DFT results

Calculations on PtCo2Ni (space group P3m1) (-2.4% [1-100] uniaxial strain) with DFT (PBE) yield a N(E) within ~0.2 eV of EF of 0.853 states/eV per atom, an average band velocity magnitude at EF of 3.648 10⁵ m/s, a degree of spin polarisation around EF of -59.72 % and a largest atomic spin magnetic moment of 1.805 μ_B.
With SevenNet-l3i5+D3(BJ) (machine-learned potential), we obtain for Ba2Zr2Ti3O12 (space group R-3) a bulk modulus B of 118 GPa.
Calculations on an isolated sheet of GaSBr with DFT (PBE) yield an IP of 6.21 eV.
With HSE06@PBE, we obtain for BaPbHf2O6 (space group I4mm) a calculated energy band gap of 4.81 eV.
Calculations on a sheet of PbGeCTe (-1% biaxial strain in its plane) with DFT (PBE) (remark: doubtful) yield a N(E) within ~0.2 eV of EF of 0.226 states/eV per atom.
Calculations on In2GaAlN4 (space group Pm) (sheared by +5.4% between the [001] and [010] axes) with DFT (PBE) yield a strain-induced change in total energy of 8.521 meV/atom and a shear stress component of 3.754 GPa.
Calculations on Al3B5N8 (space group P3m1) with rVV10 yield a N(E) within ~0.4 eV of EF of 0.179 states/eV per atom.
Calculations on zincblende SiGe (under biaxial strain of -1% in the (001) plane) with MACE-MPA-0 (machine-learned potential) yield a softest optical mode frequency at q = 0 (negative if unstable) of 321.6 cm⁻¹.